Computed values

| Crystal | Space group | System | Method | Mean width of the phonons, as a share of their frequency, at 300 K by the Boltzmann equation in HSE06 [%] | Share of the lattice thermal conductivity that is tunnelling between modes at 300 K by the Boltzmann equation in HSE06 [%] |
|---|---|---|---|---|---|
| NiPtS$_{2}$Br$_{2}$ | P$\bar{3}$m1, trigonal | temperature: 300 | Boltzmann equation in the hybrid HSE06+D3 | 0.64 | 0.44 |